Compound, Symmetry, Theory, Result
Hf2MgS4, No. 10, "r2SCAN, for the best-conducting or the mean polarisation", first plasmon energy E_p (best-conducting or mean polarisation) 2.00 eV
Be2TiB4, No. 71, r2SCAN, crystal density 3.27 g cm⁻³; cohesive energy (E_coh) 5.70 eV atom⁻¹; density of states at the Fermi level 0.153 per eV per atom